DFT results

A (001)-cut slab of Ba$_2$SnO$_4$ (roughly 13 Å in thickness, outermost Ba sites occupied by Pb) was studied in LDA, where its valence band maximum below the vacuum level equals 5.43 eV.
Within HSE06@PBE, an atomically thin sheet of WSeTe (#186) (N = 3 layers) (remark: doubtful: the step to a band edge, which was taken from another method's bands, may not hold here) is found to have a valence band maximum below the vacuum level of 3.63 eV.
A sheet of GeC was studied in PBE+SOC, where its valence band maximum below the vacuum level equals 4.82 eV.
An atomically thin sheet of 3R-MoSe$_2$ (#160) (N = 2 layers) was studied in rVV10 (remark: doubtful), where its valence band maximum below the vacuum level equals 5.15 eV.